First-principles data

## single Nb_Al defect 2.3 Å beneath the Al-terminated (001) surface of θ-CuAl2
r2SCAN+rVV10 on rescaled rev-vdW-DF2 geometries results
remark: the same calculation in rev-vdW-DF2 missed its lab check on pure metals
substitution energy (Nb taken from solid Nb, Al returned to solid Al): 0.29 eV
segregation energy (from the like site 4.7 Å deep, negative if this site is favored): 0.18 eV

## Sn-doped (21-31) twin boundary in hcp Ru, on Ru sites, solute coverage 3.21 atoms/nm²
r2SCAN + Landauer transport results
remark: this method missed its lab check on pure metals' clean boundaries; may not be converged
specific resistance added to the clean boundary's: 0.131 fΩ m²
specific resistance: 0.898 fΩ m²
mean electron reflection probability: 57.6 %
Landauer conductance per area: 0.6416 ×10¹⁵ S/m²

## amorphous In-Ga oxide (In:Ga = 1:1), In atom (bonded to 5 O; 3.81 Å from the defect) at an O vacancy (charge +2; the missing O was bonded to 3 Ga; nearest metals Ga at 2.2 Å, Ga at 2.2 Å, Ga at 2.8 Å, Ga at 2.9 Å and Ga at 3.5 Å)
r2SCAN meta-GGA results
remark: not checked against measurements; a learned potential made the glass; without the cell's charged background, about 0.2 eV higher per unit of positive charge; with the core hole its sign may differ
initial-state In 1s binding-energy shift (relative to its element's mean in the defect-free film): 0.57 eV
initial-state In 1s binding-energy shift (relative to the same atom without the defect): -0.08 eV

## polar orthorhombic (Pca21) HfO2 with La on 6.25% of the cation sites and compensating vacancies on 1.56% of the O sites, clamped to the polar phase's (001) plane at +2% biaxial strain, in its own lowest orientation, one quasi-random Hf30La2O63 cell
DFT (PBEsol) results
remark: not checked against measurements
energy relative to the polar Pca21 film: -14.6 meV per formula unit

## α-cristobalite SiO2 (101) with silanol number αOH = 4.9 nm⁻² (single silanols), C atom (in C3NiO3; bonded to O and Ni; one of 3 alike) of the adsorbed product of the step Ni(CO)4 → Ni(CO)3* + CO, at a coverage of 0.61/nm²
r2SCAN+rVV10 results
remark: the product may have lower forms
bond length C-O: 1.15 Å
bond length C-Ni: 1.77 Å
height above the adsorbate-free surface's top heavy atom: 1.0 Å

## amorphous Ga-Zn oxide (Ga:Zn = 2:1), Ga atom (bonded to 4 O; 3.82 Å from the defect) at interstitial H (charge +1; as a hydroxyl; nearest metals Zn at 2.4 Å, Zn at 2.5 Å, Ga at 2.6 Å, Zn at 2.7 Å and Ga at 3.0 Å)
r2SCAN meta-GGA results
remark: not checked against measurements; a learned potential made the glass; includes a lasting rearrangement of the glass; without the cell's charged background, about 0.2 eV higher per unit of positive charge; with the core hole its sign may differ
initial-state Ga 1s binding-energy shift (relative to its element's mean in the defect-free film): -0.01 eV
initial-state Ga 1s binding-energy shift (relative to the same atom without the defect): -0.17 eV

## BCl3 adsorbed on (2×2)-reconstructed GaAs(100) ending in As-S pairs, 0.78 intact molecules per nm²
rev-vdW-DF2//r2SCAN+rVV10 results
remark: not checked against measurements
adsorption energy (negative if bound): -0.55 eV

## ZnO, lithium interstitial next to substitutional nitrogen on the oxygen site (Li_i–N_O), charge +1, spin 1/2, about Cs symmetry, nucleus: Zn with 3 O at 1.93 to 1.94 Å and 1 N at 2.18 Å, 2.18 Å from the atom with the most spin
r2SCAN on HSE06 geometries results
remark: the isotropic part lacks core polarization
isotropic ⁶⁷Zn hyperfine coupling a: -24.5 MHz
axial ⁶⁷Zn hyperfine coupling b (A∥ = a + 2b): 9.07 MHz

## amorphous In-Zn oxide (In:Zn = 2:1), Zn atom (bonded to 4 O; to 5 O without the defect; 2.44 Å from the defect) at an O vacancy (charge 0; the missing O was bonded to 1 In and 2 Zn; nearest metals Zn at 1.7 Å, In at 1.8 Å, Zn at 2.4 Å, In at 3.5 Å and In at 3.5 Å)
r2SCAN meta-GGA results
remark: not checked against measurements; a learned potential made the glass; includes a lasting rearrangement of the glass; with the core hole its sign may differ
initial-state Zn 1s binding-energy shift (relative to its element's mean in the defect-free film): 0.02 eV
initial-state Zn 1s binding-energy shift (relative to the same atom without the defect): 0.51 eV

## monoclinic ZrO2, substitutional silicon on the zirconium site next to substitutional gallium on the zirconium site (Si_Zr–Ga_Zr), charge 0, spin 1/2, about C1 symmetry, nucleus: Si with 4 O at 1.64 to 1.66 Å, part of the defect, 2.88 Å from the atom with the most spin
PBEsol on HSE06 geometries results
remark: a lower, rearranged state exists; the isotropic part lacks core polarization
isotropic ²⁹Si hyperfine coupling a: 16.9 MHz
axial ²⁹Si hyperfine coupling b (A∥ = a + 2b): -0.60 MHz

## reaction H2* + Cl* → HCl* + H* on Si-terminated MnP-type RhSi(011) (axes b < a < c) precovered with 8.8 Cl per nm², supercell area of 1.58 nm²
r2SCAN+rVV10//rev-vdW-DF2 results
remark: the same calculation in rev-vdW-DF2 missed its lab check on clean surfaces' barriers
activation barrier from the separately adsorbed reactants: 0.71 eV
reverse activation barrier from the separately adsorbed products: 0.75 eV

## Co (Fm-3m), free-standing 4 nm thick (111) film, 20 atomic layers
RPBE on rescaled PBEsol geometries results
remark: a lower magnetic state may have been missed
density of states at the Fermi level: 1.19 states/(eV atom)

## gas-phase ligand exchange Ta(N(CH3)2)5 + BH3 → TaH(N(CH3)2)4 + BH2N(CH3)2
ωB97M-V//ωB97X-D3(BJ) results
remark: not checked against measurements
reaction enthalpy at 298 K: -102.4 kJ/mol
Gibbs energy of reaction at 100 °C and 1 bar: -116.4 kJ/mol
Gibbs energy of reaction at 200 °C and 1 bar: -119.8 kJ/mol
Gibbs energy of reaction at 300 °C and 1 bar: -123.0 kJ/mol
Gibbs energy of reaction at 400 °C and 1 bar: -126.1 kJ/mol

## amorphous In-Ga-Zn oxide (In:Ga:Zn = 5:1:3), O atom (bonded to 3 In; 2.70 Å from the defect) at an O vacancy holding two H (charge 0; as two H on metals; the missing O was bonded to 2 In and 2 Zn; nearest metals In at 2.1 Å, Zn at 2.3 Å, In at 2.4 Å, Zn at 2.6 Å and Zn at 3.7 Å)
LAK on r2SCAN geometries results
remark: such values missed their lab check; a learned potential made the glass
quadrupole coupling C_Q of ¹⁷O: 4.55 MHz

## TiSi2 (Fddd, #70), vacancy-mediated antimony diffusion, substituting for Si, as a complex with a vacant Si site, axes ordered a < b < c
PBEsol on r2SCAN geometries results
remark: the same calculation in r2SCAN missed its lab check
activation energy of diffusion at a fixed vacancy concentration: 0.54 eV

## O-deficient site (V_O) with added Se close to the a-SiO2/a-InGaZnO4 interface, at a depth of 0.8 Å in amorphous InGaZnO4 from interface 1
r2SCAN meta-GGA results
remark: one site in one model; the glass itself may hold the carrier; the same calculation in HSE06 missed its lab check
transition level above valence band of amorphous InGaZnO4 (+2/0): 1.03 eV